We ran ωB97M-V/SMD//B3LYP-D4 on the conversion of H₂O₂ and GeCl₂(OH)(OGeH₃) to GeCl₂(OH)(OOH) and GeH₃(OH) in an aqueous medium (undissociated molecules at 1 mol/L in pure water, no explicit solvent) (remark: checked against only a few measurements) and found that its Gibbs energy of reaction at 25 °C is 25.5 kJ/mol and its electronic energy of reaction is 30.6 kJ/mol. When hexagonal Pb₃Zr₅Te in P6₃/mcm, no. 193 (r2SCAN structure) is calculated with LAK + Boltzmann transport with a constant mean free path (remark: not checked against measurements), the transverse orbital magnetoresistance Δρ/ρ (averaged over three axes, with field times mean free path at 100 T nm) is 3.7 %, the transverse orbital magnetoresistance Δρ/ρ (averaged over three axes, with field times mean free path at 1000 T nm) is 130 %, the longitudinal orbital magnetoresistance Δρ/ρ (averaged over three axes, with field times mean free path at 100 T nm) is 1.7 % and the longitudinal orbital magnetoresistance Δρ/ρ (averaged over three axes, with field times mean free path at 1000 T nm) is 41 %. When a Cr_{Si} center in α-quartz SiO₂ in P3₂21, no. 154 (charge -2, spin 2, about C2 symmetry, nucleus: Cr with 4 O at 1.97 to 1.98 Å, part of the defect and with the most spin) is calculated with DD-PBE0 on HSE06 geometries, the net spin on the atom (in its Voronoi cell) is 3.713 electrons. We ran optB88-vdW//rev-vdW-DF2 on the elementary step Hf(NH₃)Cl₄* → Hf(NH₂)Cl₄* + H* at the Hf/N-terminated (100) surface of HfN (remark: the same calculation in rev-vdW-DF2 missed its lab check; the program warned about an electronic state; a much lower path may exist) and found that its activation barrier from the adsorbed reactant is 1.73 eV. We ran r2SCAN on an O atom (bonded to 2 In and 1 Ga; 2.35 Å from the defect) at an O vacancy (charge 0; the missing O was bonded to 1 In, 1 Ga and 2 Zn; nearest metals In at 1.6 Å, Zn at 1.8 Å, Ga at 2.3 Å, Zn at 2.8 Å and Ga at 3.4 Å) in melt-quenched amorphous InGaZnO₄ (quench rate 270 K/ps) (remark: not checked against measurements; a learned potential made the glass; with the core hole its sign may differ) and found that its initial-state O 1s binding-energy shift (relative to its element's mean in the defect-free film) is 0.02 eV and its initial-state O 1s binding-energy shift (relative to the same atom without the defect) is 0.28 eV. When the ligand transfer O* + SF4 → O-SF3* + F*, which hands F to a top In atom (originally bonded to 5 O) on adsorbate-free In₂O₃(111) (bixbyite) (1.78 nm² cell) is calculated with HSE06-D3(BJ)//r²SCAN+rVV10 (remark: not checked against measurements; a lower path may exist; the ligand ends on another atom), the activation barrier (from the adsorbed state) is 0.17 eV, the transition-state energy (relative to the separated reactants) is -0.66 eV and the overall barrier (largest rise from any state to a later one) is 0.17 eV. We ran PBEsol + Landauer transport on the CsCl-type NiAl(110) / one sheet of graphene / CsCl-type NiAl(110) junction (listed from the bottom up, matched at 8:18:8 surface cells, strained by up to 1.4%, close-packed rows parallel, taking the sheet's zigzag rows) (remark: the same calculation in r2SCAN missed its lab check on sharp joins of pure metals; an idealized interface; a lower structure may exist) and found that its specific resistance is 32.2 fΩ m², its mean electron reflection probability is 97.1 % and its Landauer conductance per area is 0.03012 ×10¹⁵ S/m². When a F_{C} center in diamond (C) (charge +2, spin 1/2, about C3v symmetry, nucleus: C with 3 C at 1.47 to 1.48 Å, with the most spin, mean of 3 alike) is calculated with HSE06, the principal ¹³C hyperfine value (smallest in size) is 16.6 MHz, the principal ¹³C hyperfine value (middle in size) is 16.8 MHz, the principal ¹³C hyperfine value (largest in size) is 104 MHz and the core-polarization part of the isotropic ¹³C hyperfine coupling is -34.6 MHz. When α-Ti is calculated with PBEsol (remark: the lattice has imaginary phonons at 295 K in one or more functionals), the lattice constant a is 2.901 Å and the lattice constant c is 4.5903 Å. Experiment gives Ti (P63/mmc) a = 2.95, c = 4.683 Å (α, hcp, commercially pure). We ran transition-state theory on optB88-vdW//r²SCAN+rVV10 on the reaction MoO2Cl2 → MoO2Cl* + Cl* at a full inhibitor layer of trimethoxy(propyl)silane (bound by Si(nPr)(OMe)3 → SiC5H13O2* + CH2O* + ½ H2; 2.0 per nm²) on bare Mo(110) surface (1.54 nm² cell, gas at 10 Pa) (remark: not checked against measurements; from a constrained structure, not a true saddle; the adsorbed precursor is ionized, so this holds only at about one per cell; the inhibitors move aside, over an unknown barrier; the product can fall back, so it assumes a further step that takes 1 s; the top may be a constrained point on the way into the layer; with estimated vibrations) and found that its log10 of the net rate per site in s⁻¹, ignoring competing reactions (250 °C) is 3.4, its log10 of the net rate per site in s⁻¹, ignoring competing reactions (400 °C) is 2.4 and its log10 of the net rate per site in s⁻¹, ignoring competing reactions (550 °C) is -0.3. When a Zn atom (bonded to 4 O; 3.29 Å from the defect) at interstitial H (charge -1; as H on metal; nearest metals Ga at 1.6 Å, In at 2.5 Å, Zn at 3.3 Å, Zn at 3.3 Å and In at 3.3 Å) in amorphous mixed oxide of indium, gallium and zinc in the atomic proportions 2:2:1 is calculated with LAK on r²SCAN geometries (remark: such values missed their lab check; a learned potential made the glass; usually not the lowest form at this charge), the quadrupole coupling C_Q of ⁶⁷Zn is 28.6 MHz. When the aqueous complexation of [Ce(H₂O)₈]³⁺ with the dianion C₂O₄²⁻ yielding [Ce(C₂O₄)(H₂O)₆]⁺ plus 2 H₂O (ligand, in any protonation state: oxalate) is calculated with PBE0-D3(BJ)/SMD//B3LYP-D4 with 12 explicit outer waters (remark: the same calculation in ωB97M-V/SMD missed its lab check; the method's mean absolute error on like measurements is 2.2 log units), the log10 of the binding constant at 25 °C is 7.8. When the gas-phase reaction AlCl2F → AlCl2 + F is calculated with r²SCAN-D4//PBE0-D3(BJ) (remark: not checked against measurements), the reaction enthalpy at 298 K is 626.3 kJ/mol. We ran HSE06 on r²SCAN geometries on an O atom (bonded to 3 Ga; 3.26 Å from the defect) at interstitial H (charge -1; as a hydroxyl; nearest metals Ga at 2.6 Å, Ga at 2.6 Å, Ga at 2.8 Å, Ga at 2.9 Å and Ga at 3.1 Å) in Ga₂O₃ with an amorphous structure (remark: such values missed their lab check; a learned potential made the glass; metals trap two of the electrons, and in HSE06 such forms are almost never as stable as charge +1; includes a lasting rearrangement of the glass) and found that its quadrupole coupling C_Q of ¹⁷O is 5.22 MHz. When the reaction [C2H5O]* + Ru(tmm)(CO)3 → [C2H5O]Ru(tmm)(CO)2* + CO (Ru(tmm)(CO)3 = tricarbonyl(trimethylenemethane)ruthenium) at a full inhibitor layer of ethanol (bound by EtOH + OH* → C2H5O* + H2O; 4.1 per nm²) on amorphous TiO₂ film surface with an areal OH density of 4.1/nm² (1.46 nm² cell) is calculated with r²SCAN+rVV10 (remark: not checked against measurements; one patch of a glass that a learned potential made; the separated products may be too high), the reaction energy (from the separated reactants to the separated products) is 0.81 eV. We ran r²SCAN+rVV10 on an O atom (bonded to 2 Si of the surface) of adsorbed atomic O on clean (0001) surface of β-Si₃N₄ (coverage 0.67 per nm²) (remark: the surface is metastable, as it has a lower form; a bond of the surface opens) and found that its shortest bond length O-Si (to the surface) is 1.65 Å, its longest bond length O-Si (to the surface) is 1.67 Å and its height above the adsorbate-free surface's top heavy atom is -0.3 Å. When butanoic acid adsorbed on amorphous Al₂O₃ film surface with an areal OH density of 7.2/nm² (1.11 nm² cell) is calculated with transition-state theory on ωB97M-V//r²SCAN+rVV10 (remark: not checked against measurements; one patch of a glass that a learned potential made; the slab has a lower form), the Arrhenius activation energy of molecular desorption (250 °C) is 1.43 eV, the log10 of the rate constant of molecular desorption in s⁻¹ (150 °C) is 1.8, the log10 of the rate constant of molecular desorption in s⁻¹ (250 °C) is 5.1, the log10 of the rate constant of molecular desorption in s⁻¹ (350 °C) is 7.3 and the log10 of the rate constant of molecular desorption in s⁻¹ (450 °C) is 8.8. When the C–vacancy complex in cubic Ir in Fm-3m, no. 225 (C next to 5 Ir) is calculated with r2SCAN, the vibrational energy ħω of C in the fixed host (lowest of three modes) is 53 meV, the vibrational energy ħω of C in the fixed host (middle of three modes) is 85 meV and the vibrational energy ħω of C in the fixed host (highest of three modes) is 85 meV. We ran HSE06 on migration of the iron interstitial in 4H-SiC in P6₃mc, no. 186 (path: the lowest for long-range travel within one plane, charge +2) (remark: a change of spin could lower the barrier; not checked against measurements) and found that its migration barrier is 2.48 eV. We ran r²SCAN+rVV10 on polar orthorhombic (Pca21) ZrO2 with Be on 3.12% of the cation sites and compensating vacancies on 1.56% of the O sites ((001) film at +2% biaxial strain, one quasi-random Zr31BeO63 cell, single domain, axis 1 the long one and 3 along the polarization as counted from fluorite) (remark: not checked against measurements) and found that its elastic constant C11 is 233 GPa, its elastic constant C22 is 325 GPa, its elastic constant C33 is 302 GPa, its elastic constant C23 is 85 GPa, its elastic constant C13 is 66 GPa and its elastic constant C12 is 70 GPa. We ran RPBE-D3//r²SCAN+rVV10 on the WF₆/In₀.₅Ga₀.₅As(110) adsorption system with a bare substrate (coverage 0.69 per nm², intact) (remark: the same calculation in r2SCAN+rVV10 missed its lab check; the alloy is an ordered stand-in) and found that its adsorption energy (negative if bound) is -0.33 eV. When L12 Rh₃Ti (r2SCAN structure) is calculated with r²SCAN with spin–orbit coupling, the product ρλ of resistivity and mean free path (constant mean free path) is 7.16 ×10⁻¹⁶ Ω m². We ran r²SCAN on r²SCAN+rVV10 geometries on the reaction Al-O + HF → Al-F + H-O of one molecule with one Al-O bond in amorphous Al2SiO5 (mean over 2 typical bonds) (remark: barely checked against measurements; a learned potential made the glass; probably about 0.2 eV too low, to judge by coupled cluster on molecules; the search is unsure in glasses with a metal; many such bonds gave no path; the molecule may have easier ways to react; a higher saddle may lie on the way; at some sites a higher saddle may lie on the way) and found that its transition-state energy (relative to the free gas and the empty glass) is 1.09 eV. When off-center Ca on Al's site in Al4Ca in I4/mmm (the 4e Al site) is calculated with LAK + defect scattering theory (remark: not checked against measurements; may depend on the cell's size), the residual resistivity in the dilute limit (averaged over directions) is 46.6 μΩ cm per at.%.